According to r2SCAN, Na₄H₄TeSSe₂ in Cm has a mean distance from the Na site to its first shell of neighbours of 3.070 Å.